HSE06 predicts that the (Y_Hf + Y_Hf) complex in hafnon (HfSiO4) (charge 0, spin 1, about C2h symmetry, nucleus: O with 1 Si at 1.60 Å and 2 Hf at 2.13 to 2.29 Å, 2.67 Å from the atom with the most spin, mean of 4 alike) (remark: the sign means little, as η is near 1) has a quadrupole coupling eQVzz/h of ¹⁷O of 2.55 MHz and a field-gradient asymmetry η of 0.97.
r2SCAN on HSE06 geometries gives the (V_O + Ga_Hf) complex in HfZrO4 (No. 7) (polar orthorhombic phase, Hf and Zr in alternate (001) planes, charge 0, spin 1/2, on the O site with 2 Hf and 1 Zr at a mean 2.11 Å, about C1 symmetry, nucleus: O with 1 Ga at 2.06 Å, 2 Zr at 2.14 to 2.28 Å and 1 Hf at 2.21 Å, 2.06 Å from the atom with the most spin) (remark: this charge is never the stable one) a quadrupole coupling eQVzz/h of ¹⁷O of -1.69 MHz and a net spin on the atom (in its Voronoi cell) of 0.046 electrons.
r2SCAN on HSE06 geometries gives Ti on Zr's site next to Y on Zr's site in monoclinic ZrO2 (P21/c) (charge 0, spin 1/2, about C1 symmetry, nucleus: O with 1 Ti at 2.07 Å and 3 Zr at 2.19 to 2.48 Å, 2.66 Å from the atom with the most spin) (remark: a lower, rearranged state exists) a quadrupole coupling eQVzz/h of ¹⁷O of -0.88 MHz and a net spin on the atom (in its Voronoi cell) of 0.028 electrons.
r2SCAN on HSE06 geometries gives the (O_i + O_i) complex in HfO2 (No. 29) (charge +1, spin 1/2, about C1 symmetry, nucleus: O with 1 O at 1.43 Å and 2 Hf at 2.07 to 2.11 Å, part of the defect, 2.54 Å from the atom with the most spin) (remark: this charge is never the stable one; the electron may be partly the host's own) a quadrupole coupling eQVzz/h of ¹⁷O of -17.6 MHz and a net spin on the atom (in its Voronoi cell) of 0.044 electrons.
PBEsol on HSE06 geometries predicts that the (Cu_i + Mg_Al) complex in alpha-Al2O3 (charge +1, spin 1/2, about C1 symmetry, nucleus: O with 3 Al at 1.87 to 2.08 Å, 1 Cu at 1.94 Å and 1 Mg at 2.08 Å, 1.94 Å from the atom with the most spin) (remark: the sign means little, as η is near 1) has a quadrupole coupling eQVzz/h of ¹⁷O of -2.61 MHz.
r2SCAN on HSE06 geometries predicts that the (Na_Mg + Li_Mg) complex in rock-salt MgO (charge -1, spin 1/2, about Cs symmetry, nucleus: O with 4 Mg at 2.00 to 2.05 Å, 1 Li at 2.11 Å and 1 Na at 2.20 Å, 3.27 Å from the atom with the most spin) (remark: HSE06, which gave the structure, may spread the hole too far) has a quadrupole coupling eQVzz/h of ¹⁷O of 1.08 MHz and a net spin on the atom (in its Voronoi cell) of 0.072 electrons.
r2SCAN on HSE06 geometries gives Ag on Sn's site in rutile SnO2 (P42/mnm) (charge 0, spin 1/2, about C2h symmetry, nucleus: O with 2 Sn at 2.02 Å and 1 Ag at 2.17 Å, 2.17 Å from the atom with the most spin, mean of 2 alike) a quadrupole coupling eQVzz/h of ¹⁷O of 7.55 MHz and a net spin on the atom (in its Voronoi cell) of 0.228 electrons.
r2SCAN on HSE06 geometries predicts that the (O_i + Zr_Si) complex in alpha-quartz SiO2 (No. 154) (charge +1, spin 1/2, about C1 symmetry, nucleus: O with 1 Si at 1.61 Å and 1 Zr at 1.92 Å, 2.63 Å from the atom with the most spin) has a quadrupole coupling eQVzz/h of ¹⁷O of -2.44 MHz and a net spin on the atom (in its Voronoi cell) of 0.026 electrons.
r2SCAN on HSE06 geometries gives the (V_O + Ag_Zn) complex in wurtzite ZnO (No. 186) (charge +2, spin 1/2, about Cs symmetry, nucleus: O with 4 Zn at 1.96 to 1.97 Å, 5.19 Å from the atom with the most spin) a quadrupole coupling eQVzz/h of ¹⁷O of -0.70 MHz and a net spin on the atom (in its Voronoi cell) of 0.016 electrons.